First-principles data

Q: What does DFT-PBE give for a neutral vacant germanium site in a sheet of SnGeS4 (24 atoms per supercell)?
A: The height difference Δz between the highest and lowest atoms is 3.947 angstrom, the average outward displacement of the defect's nearest neighbors is -0.152 angstrom and the largest displacement of a host atom is 0.915 angstrom.

Q: What does DFT-PBEsol give for a neutral manganese-on-bismuth antisite defect in a sheet of MnBi2Te4 (28 atoms per supercell)?
A: The height difference Δz between the highest and lowest atoms is 10.74 angstrom, the average outward displacement of the defect's nearest neighbors is -0.257 angstrom and the largest displacement of a host atom is 0.412 angstrom.

Q: What does DFT-PBE give for vanadium substituting for chromium in a sheet of GeCrTe3 (x_V = 16.7%)?
A: The height difference Δz between the highest and lowest atoms is 3.468 angstrom, the mean distance between the dopant and its 6 nearest neighbours is 2.804 angstrom and the relative variation of the area per atom is 0.447 %.

Task: estimate the DFT-PBEsol result for a neutral vacant tellurium site (site 4 of 6) in a sheet of BiSb3Te6 (20 atoms per supercell).
Answer: height difference Δz between the highest and lowest atoms 7.366 angstrom, average outward displacement of the defect's nearest neighbors -0.150 angstrom and largest displacement of a host atom 0.323 angstrom

Task: estimate the DFT-r2SCAN result for a neutral Sb vacancy (site 1 of 3) in a sheet of BiSb3Se4Te2 (20-atom cell).
Answer: height difference Δz between the highest and lowest atoms 7.381 angstrom, average outward displacement of the defect's nearest neighbors 0.051 angstrom and largest displacement of a host atom 0.491 angstrom

Task: estimate the rev-vdW-DF2 result for a 2D sheet of lithium hydroxide (LiOH) in P4/nmm (1L).
Answer: height difference Δz between the highest and lowest atoms 3.642 angstrom and lattice constant a 3.546 angstrom

Task: estimate the DFT-PBEsol result for a neutral vacant oxygen site in a sheet of vanadium(III) oxychloride (VOCl) (24 atoms per supercell).
Answer: height difference Δz between the highest and lowest atoms 4.968 angstrom, average outward displacement of the defect's nearest neighbors -0.060 angstrom and largest displacement of a host atom 0.064 angstrom

Q: What does DFT-PBE give for a neutral vacant gallium site (site 3 of 3) in a sheet of AlGa5Se6 (36 atoms per supercell)?
A: The height difference Δz between the highest and lowest atoms is 5.124 angstrom, the average outward displacement of the defect's nearest neighbors is -0.677 angstrom and the largest displacement of a host atom is 2.261 angstrom.

Task: estimate the DFT-PBEsol result for a slab model of the (001) surface of indium (In) (thickness ≈ 11 Å, Cu substituted for the outermost In) (remark: doubtful).
Answer: height difference Δz between the highest and lowest atoms 6.482 angstrom

Task: estimate the DFT-PBE result for a neutral chlorine-on-bromine antisite defect in a sheet of Ti2N2ClBr (24 atoms per supercell).
Answer: height difference Δz between the highest and lowest atoms 5.375 angstrom, average outward displacement of the defect's nearest neighbors -0.007 angstrom and largest displacement of a host atom 0.036 angstrom

Q: What does DFT-PBEsol give for P substituting for S (site 3 of 5) in a sheet of HfSn2S5Se (6.67% P)?
A: The height difference Δz between the highest and lowest atoms is 3.262 angstrom, the mean distance between the dopant and its 3 nearest neighbours is 2.558 angstrom and the relative variation of the area per atom is -0.295 %.

Task: estimate the DFT-PBE result for chlorine substituting for selenium in a sheet of MoSSe (x_Cl = 25%).
Answer: height difference Δz between the highest and lowest atoms 3.299 angstrom, mean distance between the dopant and its 3 nearest neighbours 2.536 angstrom and relative variation of the area per atom -1.324 %

Q: What does DFT-PBE give for sulfur substituting for phosphorus (site 2 of 5) in a sheet of Ge5SiAsP5 (x_S = 10%)?
A: The height difference Δz between the highest and lowest atoms is 5.061 angstrom, the mean distance between the dopant and its 3 nearest neighbours is 2.346 angstrom and the relative variation of the area per atom is 1.048 %.

Task: estimate the DFT-PBE result for Al substituting for Sn in a sheet of SnGeS2 (12.5% Al).
Answer: height difference Δz between the highest and lowest atoms 8.748 angstrom, mean distance between the dopant and its 3 nearest neighbours 2.368 angstrom and relative variation of the area per atom -2.310 %

Q: What does DFT-PBEsol give for a neutral vacant sulfur site (site 3 of 3) in a sheet of Sn3SiS8 (24 atoms per supercell)?
A: The height difference Δz between the highest and lowest atoms is 3.102 angstrom, the average outward displacement of the defect's nearest neighbors is 0.048 angstrom and the largest displacement of a host atom is 0.408 angstrom.

Task: estimate the DFT-r2SCAN result for a neutral Te vacancy in a sheet of Al2TeSe (36-atom cell).
Answer: height difference Δz between the highest and lowest atoms 5.322 angstrom, average outward displacement of the defect's nearest neighbors -0.373 angstrom and largest displacement of a host atom 0.465 angstrom

Q: What does DFT-PBEsol give for a neutral vacant sulfur site in a sheet of tantalum disulfide (TaS2) (36 atoms per supercell)?
A: The height difference Δz between the highest and lowest atoms is 3.186 angstrom, the average outward displacement of the defect's nearest neighbors is 0.269 angstrom and the largest displacement of a host atom is 0.637 angstrom.

Q: What does DFT-PBEsol give for In substituting for Sn in a sheet of SnO (25% In)?
A: The height difference Δz between the highest and lowest atoms is 2.323 angstrom, the mean distance between the dopant and its 4 nearest neighbours is 2.215 angstrom and the relative variation of the area per atom is 2.426 %.

Q: What does rVV10 give for a 2D sheet of carbon (C) in R-3m (2 layers thick) (remark: doubtful: the cell's symmetry or starting geometry may have kept it from a lower structure)?
A: The height difference Δz between the highest and lowest atoms is 3.607 angstrom and the average interlayer distance d is 3.607 angstrom.

Task: estimate the DFT-PBEsol result for arsenic substituting for tellurium (next to 3 Sb) in a sheet of BiSbSTe2 (x_As = 12.5%).
Answer: height difference Δz between the highest and lowest atoms 6.985 angstrom, mean distance between the dopant and its 3 nearest neighbours 2.730 angstrom and relative variation of the area per atom -1.952 %

Task: estimate the DFT-PBEsol result for a neutral vacant sulfur site in a sheet of molybdenum disulfide (MoS2) (36-atom simulation cell, biaxially strained in-plane by +1.2%).
Answer: height difference Δz between the highest and lowest atoms 3.150 angstrom, average outward displacement of the defect's nearest neighbors -0.008 angstrom and largest displacement of a host atom 0.071 angstrom

Q: What does DFT-PBE give for a slab model of the (110) surface of potassium hexafluorosilicate (K2SiF6) (thickness ≈ 12 Å, H substituted for the outermost F)?
A: The height difference Δz between the highest and lowest atoms is 11.03 angstrom and the nearest-neighbor distance between a substituted site and the rest of the film is 1.542 angstrom.

Task: estimate the DFT-PBE result for a neutral vacant sulfur site in a sheet of Ga2SeS (36 atoms per supercell).
Answer: height difference Δz between the highest and lowest atoms 4.943 angstrom, average outward displacement of the defect's nearest neighbors -0.190 angstrom and largest displacement of a host atom 0.222 angstrom

Q: What does DFT-r2SCAN give for a neutral Sn vacancy in a sheet of Sn2ZrPtS4Se4 (36-atom cell)?
A: The height difference Δz between the highest and lowest atoms is 3.504 angstrom, the average outward displacement of the defect's nearest neighbors is -0.158 angstrom and the largest displacement of a host atom is 1.143 angstrom.

Q: What does DFT-PBEsol give for bismuth substituting for molybdenum in a sheet of WMoS4 (x_Bi = 16.7%)?
A: The height difference Δz between the highest and lowest atoms is 3.163 angstrom, the mean distance between the dopant and its 6 nearest neighbours is 2.676 angstrom and the relative variation of the area per atom is 5.032 %.

Q: What does DFT-PBE give for a neutral vacant tellurium site (site 2 of 4) in a sheet of Bi2Sb2SeSTe4 (20 atoms per supercell)?
A: The height difference Δz between the highest and lowest atoms is 7.385 angstrom, the average outward displacement of the defect's nearest neighbors is -0.115 angstrom and the largest displacement of a host atom is 0.319 angstrom.

Task: estimate the rVV10 result for a neutral tungsten-on-tellurium antisite defect (site 3 of 6) in a sheet of WMo3Se2Te6 (24 atoms per supercell).
Answer: height difference Δz between the highest and lowest atoms 11.09 angstrom, average outward displacement of the defect's nearest neighbors -0.033 angstrom and largest displacement of a host atom 0.453 angstrom

Task: estimate the DFT-r2SCAN result for iodine substituting for selenium (site 2 of 3) in a sheet of W2Mo2S5Se3 (x_I = 16.7%).
Answer: height difference Δz between the highest and lowest atoms 3.807 angstrom, mean distance between the dopant and its 3 nearest neighbours 2.901 angstrom and relative variation of the area per atom 0.940 %

Q: What does DFT (LDA) give for rhenium substituting for molybdenum in a sheet of molybdenum ditelluride (MoTe2) (x_Re = 25%)?
A: The height difference Δz between the highest and lowest atoms is 3.892 angstrom, the mean distance between the dopant and its 6 nearest neighbours is 2.650 angstrom and the relative variation of the area per atom is -0.989 %.

Q: What does DFT-PBEsol give for iodine substituting for selenium in a sheet of SnSeTe (x_I = 8.33%)?
A: The height difference Δz between the highest and lowest atoms is 3.812 angstrom, the mean distance between the dopant and its 3 nearest neighbours is 3.154 angstrom and the relative variation of the area per atom is 2.362 %.

Q: What does DFT-r2SCAN give for Cl substituting for S in a sheet of HfSnS2Se2 (12.5% Cl)?
A: The height difference Δz between the highest and lowest atoms is 3.184 angstrom, the mean distance between the dopant and its 3 nearest neighbours is 2.807 angstrom and the relative variation of the area per atom is 1.178 %.

Q: What does DFT-r2SCAN give for a neutral tellurium-on-selenium antisite defect in a sheet of ScSbSeTe2 (35 atoms per supercell)?
A: The height difference Δz between the highest and lowest atoms is 7.239 angstrom, the average outward displacement of the defect's nearest neighbors is 0.029 angstrom and the largest displacement of a host atom is 0.054 angstrom.